When an O atom (in C3H9O3Si; bonded to O and C; accepting an H bond from O) of the adsorbed product of the step O-SiMe3* + O3 → O-SiMe2(OOOMe)* (earlier: SiMe3(NMe2) binds at O-H and loses NMe2 as HNMe2) on α-cristobalite SiO2(101) with 4.9 single silanols per nm² (coverage 0.61 per nm²) is calculated with HSE06 ΔSCF on r2SCAN+rVV10 geometries (remark: not checked against measurements; the product may have lower forms; less sure, as electrons probably drifted into a level that the hole pulls down), the core-level O 1s binding-energy shift (relative to O bonded to O in gaseous O3) is -1.48 eV. We ran LAK ΔSCF on r2SCAN geometries on an O atom (neighbours Ga at 2.05 Å (which has 6 O), Zn at 2.05 Å (5 O), Ga at 2.09 Å (4 O), In at 2.15 Å (5 O); 2.85 Å from the defect) at an O vacancy (charge 0; the missing O was bonded to 2 Ga and 1 Zn; nearest metals Ga at 1.6 Å, Zn at 1.6 Å, Ga at 1.7 Å, Zn at 3.1 Å and In at 3.3 Å) in non-crystalline InGaZnO$_{4}$ (remark: not checked against measurements; a learned potential made the glass) and found that its core-level O 1s binding-energy shift (relative to its element's mean in the defect-free film) is -0.24 eV. When an O atom (bonded to 2 Hf at 2.01 to 2.16 Å and 1 Mo at 2.14 Å; 2.1 Å into the monoclinic HfO2(010) from the electrode's outer plane) in a stack of Mo(110)/monoclinic HfO$_{2}$(010)/Mo(110) with an excess of 5.6 O atoms nm⁻² is calculated with r2SCAN ΔSCF (remark: atoms' shifts narrowly missed their lab check; one small model of the interface; the shift's zero is unsure by a few tenths of an eV), the core-level O 1s binding-energy shift (relative to the mean line 3 to 5.5 Å from the metal in the monoclinic HfO2(010)) is -1.05 eV. We ran PBEsol ΔSCF on r2SCAN+rVV10 geometries on an O atom (in C7H5CoO2; bonded to C, and to Si of the surface) of reacted CoCp(CO)2 (inserted into a surface Si-Si bond) on Si(100)-(2×1):F with F–Si–Si–F dimers (adsorbed at a surface density of 0.85 × 10¹⁴ per cm²) (remark: not checked against measurements; other products may be lower) and found that its core-level O 1s binding-energy shift (relative to O bonded to C in gaseous CoCp(CO)2) is -0.93 eV.